[DFT (r2SCAN)] Pd3In2Bi2 (C2/m): mean distance from the Pd site to its first shell of neighbours = 2.868 Å
[DFT (PBEsol)] CaHfHg3Pd7 (No. 6): mean distance from the Pd site to its first shell of neighbours = 2.816 Å
[DFT (PBE)] Pd3Cd4 (C2/m): mean distance from the Pd site to its first shell of neighbours = 2.808 Å